First-principles data

[PET-MAD-S 1.6+D3(BJ) (machine-learned potential)] FrBrCl in #12: energy of formation = -1.71 eV/atom
[PET-OMat-S (machine-learned potential)] MgCdSi2P4 in #82: energy of formation = -0.33 eV/atom
[LDA] MgHfPdIn in #216: energy of formation = -0.42 eV/atom
[PBEsol] B3Al2P2Sb3 in R3m: energy of formation = 0.01 eV/atom
[rev-vdW-DF2] Sr3ZnGe3Si2 in #189 (remark: doubtful: it includes the strain energy of another functional's geometry): energy of formation = -0.32 eV/atom
[HSE06] Gd4Pd3PtBi4 in #215: energy of formation = -1.16 eV/atom
[MS-B86bl] Ti2MoC in C2/m: energy of formation = -0.41 eV/atom
[r²SCAN] Y5In in #123: energy of formation = -0.19 eV/atom
[r²SCAN] Rb2Au2Se3S in Amm2: energy of formation = -0.71 eV/atom
[MACE-MPA-0 (machine-learned potential)] K2NaLiZn2O4 in #8: energy of formation = -1.51 eV/atom
[PET-OMat-S (machine-learned potential)] NbZn3Pt4 in #139: energy of formation = -0.43 eV/atom
[r2SCAN+D3(BJ)-ATM] Y2AlGaW2O12 in #147 (remark: doubtful: it includes the strain energy of another functional's geometry): energy of formation = -2.82 eV/atom
[HSE06] Cd2HgSe3 in #9: energy of formation = -0.62 eV/atom
[HSE06] CsNaCdO2 in #12 (remark: doubtful: it includes the strain energy of another functional's geometry): energy of formation = -1.12 eV/atom
[r²SCAN] antiperovskite Ti3InN: energy of formation = -0.98 eV/atom
[vdW-DF-cx] La2Pt in #140: energy of formation = -0.71 eV/atom
[PET-OMat-S (machine-learned potential)] Na2CaSnSTe3 in #8: energy of formation = -0.84 eV/atom
[PBEsol] Ac4AsPH4Br2 in #12: energy of formation = -1.28 eV/atom
[AM05] LiCuAl2O4 in #166, 2 + 2 superlattice (remark: doubtful: it includes the strain energy of another functional's geometry): energy of formation = -2.29 eV/atom
[PET-MAD-S 1.6 (machine-learned potential)] HgGaSbTe in #160: energy of formation = -0.22 eV/atom
[HSE06] Pt7Au in #225 (remark: doubtful: it includes the strain energy of another functional's geometry): energy of formation = 0.01 eV/atom
[vdW-DF-cx] TaMo3Au2 in #38: energy of formation = 0.08 eV/atom
[HSE06] GaBNSb in #156 (remark: doubtful: it includes the strain energy of another functional's geometry): energy of formation = 0.10 eV/atom
[PBEsol] Y2AuAg in #225: energy of formation = -0.61 eV/atom